{"formula": "bare (110) face of tungsten", "case": "(cyclopentadienyl)tris(dimethylamido)hafnium adsorbed on a full inhibitor layer of aniline (bound by aniline → C6H6N* + ½ H2; 2.7 per nm²), less one molecule per cell,, 1.48 nm² supercell, gas pressure 10 Pa", "xc": "transition-state theory on rev-vdW-DF2//r²SCAN+rVV10", "remark": "not checked against measurements; its electronic state is in doubt; with estimated vibrations", "log10 θ_mol,eq (fractional, non-reactive) at 250 °C": -6.4}
{"formula": "bare (0001) face of ruthenium", "case": "HfCl4 adsorbed on a full inhibitor layer of 1-octanethiol (bound by OctSH → C8H17S* + ½ H2; 5.7 per nm²), 1.57 nm² supercell, gas pressure 10 Pa", "xc": "transition-state theory on optB88-vdW//r²SCAN+rVV10", "remark": "not checked against measurements; with estimated vibrations", "log10 θ_mol,eq (fractional, non-reactive) at 250 °C": -9.5}
{"formula": "bare (111) face of platinum", "case": "tetrakis(dimethylamido)hafnium adsorbed on a full inhibitor layer of acetic acid (bound by AcOH → C2H3O2* + ½ H2; 7.2 per nm²), 1.67 nm² supercell, gas pressure 10 Pa", "xc": "transition-state theory on rev-vdW-DF2//r²SCAN+rVV10", "remark": "not checked against measurements; with estimated vibrations", "log10 θ_mol,eq (fractional, non-reactive) at 250 °C": -11.7}
{"formula": "bare (110) face of copper", "case": "tricarbonyl(trimethylenemethane)ruthenium adsorbed on a full inhibitor layer of (dimethylamino)trimethylsilane (bound by SiMe3(NMe2) → SiC5H14N* + ½ H2; 1.9 per nm²), 1.08 nm² supercell, gas pressure 10 Pa", "xc": "transition-state theory on r²SCAN+rVV10", "remark": "not checked against measurements; with estimated vibrations", "log10 θ_mol,eq (fractional, non-reactive) at 250 °C": -8.3}